DFT results

HfO4Zr (space group Pc), H-vacancy pair (H(i)–Va(Zr)), an ordered alloy; PBE0 (remark: v_Zr can rearrange into a lower defect); Eb for Va(Zr)^{-2} + H(i)^{+1} → (Va(Zr)–H(i))^{-1} (isolated defects minus complex): 1.79 eV; Eb for Va(Zr)^{-4} + H(i)^{+1} → (Va(Zr)–H(i))^{-3} (isolated defects minus complex): 2.31 eV
AuCu3-type Tl3Y (space group Pm-3m), dilute-limit Au incorporation; r2SCAN meta-GGA (remark: it replaces Tl; with a chemical potential of -0.07 eV for the replaced atom); solution energy E_sol (elemental solute reference): -0.32 eV
BaCaZn2Ge2 (space group P-3m1), (10-11) surface, ending in Ca over Zn and, on the other side, ending in Zn over Ge; r2SCAN meta-GGA; mean E_surf: 0.89 J m-2; mean surface stress (fxx + fyy)/2 (tension positive): 1.2 N/m
Ag2GeHgS3Se (space group Cm), (110) surface plane, a half layer of Hg termination above Se and, on the other side, a half layer of Hg termination above S; r2SCAN meta-GGA; mean E_surf: 0.29 J m-2; mean surface stress (fxx + fyy)/2 (tension positive): 0.0 N/m
wurtzite BeO (space group P63mc), Li replacing Be (Li(Be)); HSE06 hybrid DFT; net magnetic moment of the defect with charge +1: 2 μ_B; net magnetic moment of the defect with charge 0: 1 μ_B; net magnetic moment of the defect with charge -1: 0 μ_B
baddeleyite-type HfO2, Y-Lu pair (Y(Hf)–Lu(Hf)); HSE06 hybrid DFT; ε(0/−2) − Ev: 1.11 eV; Ec − ε(0/−2): 4.57 eV
CaIrSn2 (space group Cmcm), neutral vacant Ca site (Va(Ca)), Ca-rich; r2SCAN meta-GGA; ΔEf: 2.70 eV
L12 Fe3Ga, dilute-limit Cr incorporation; r2SCAN meta-GGA (remark: it replaces Fe; with a chemical potential of -0.14 eV for the replaced atom); solution energy E_sol (elemental solute reference): 0.86 eV
NbO2 (space group C2/m), (001) surface plane, NbO3 termination above Nb; r2SCAN meta-GGA; shift of the outer Nb atoms toward the vacuum, relative to the slab midplane: -0.15 angstrom
CSi (space group P63mc), Ge interstitial migration, 4H, neutral charge state; HSE06 hybrid DFT; migration barrier in the (0 0 1) plane: 1.98 eV
Ca(OH)Cl (space group P63mc), O on Cl's site, in the growth that favours it most; r²SCAN with HSE06 band edges (remark: further charges may be stable); formation energy in the 0 charge state with the Fermi level at the valence band maximum: 1.75 eV; formation energy in the -1 charge state with the Fermi level at the valence band maximum: 4.09 eV
CdCsErTe3 (space group Cmcm), vacant Te site (Va(Te)), site 8f at 0 0.38 0.54, in the growth that favours it most; r²SCAN+rVV10 with HSE06 band edges (remark: further charges may be stable); formation energy in the +2 charge state with the Fermi level at the valence band maximum: 0.37 eV; formation energy in the +1 charge state with the Fermi level at the valence band maximum: 0.88 eV; formation energy in the 0 charge state with the Fermi level at the valence band maximum: 1.42 eV
thortveitite (O7Sc2Si2) (space group C2/m), (111) surface plane, O termination above ScO, from the bulk band edges; HSE06 hybrid DFT; ionization potential (IP): 8.04 eV
MgO (space group Fm-3m), interstitial Li, in the growth that favours it most; r²SCAN with HSE06 band edges; formation energy in the +1 charge state with the Fermi level at the valence band maximum: -1.23 eV; formation energy in the 0 charge state with the Fermi level at the valence band maximum: 5.26 eV
Al2H4O9Si2 (space group Cc); r²SCAN+rVV10; single-layer thickness (outermost atoms, center to center): 5.26 angstrom; center-to-center distance between adjacent layers in the bulk: 7.06 angstrom; min. interlayer contact length: 1.95 angstrom
KSbZn (space group P63/mmc), (10-10) surface plane, Zn (out of ZnSb) termination above Sb (out of ZnSb) and 2 K; r²SCAN+rVV10; shift of the outer Zn atoms toward the vacuum, relative to the slab midplane: -0.33 angstrom
h-BN (space group P63/mmc), H-N pair (H(i)–N(B)); HSE06 hybrid DFT; Eb for N(B)^{0} + H(i)^{+1} → (N(B)–H(i))^{+1} (isolated defects minus complex): 1.39 eV; Eb for N(B)^{0} + H(i)^{0} → (N(B)–H(i))^{0} (isolated defects minus complex): 2.52 eV
Ag3RbS2 (space group C2/m), Cl replacing S (Cl(S)), site 4i at 0.48 0 0.77, in the growth that favours it most; r²SCAN with HSE06 band edges; defect formation energy at mid-gap: 1.14 eV
Ba3O7Ti2 (space group Fmm2), (110) surface plane, a half layer of O termination above BaO, a half layer of O and Ti; r2SCAN meta-GGA; surface energy: 1.04 J m-2
CN3Zr6 (space group R3), (10-10) surface plane, CN3Zr6 termination above CN3Zr6; r2SCAN meta-GGA; WF: 3.28 eV
HgMg3Se4 (space group P-43m), (110) surface plane, Mg2Se2 termination above MgHgSe2, from the bulk band edges; r²SCAN+rVV10; ionization potential (IP): 6.21 eV
InNd2Ni2 (space group P4/mbm), (110) surface plane, a half layer of In termination above Nd; r2SCAN meta-GGA; WF: 3.56 eV
F6GaLiRb2 (space group R-3m), (01-12) surface plane, Rb termination above F; r2SCAN meta-GGA; filled surface-state level above Ev: 0.20 eV; mean of the two principal surface stresses (tension positive): 0.3 N/m
Ag2GeTeS2 (space group Imm2), S vacancy, in the growth that favours it most; r²SCAN+rVV10 with HSE06 band edges (remark: further charges may be stable); defect formation energy at mid-gap: 1.01 eV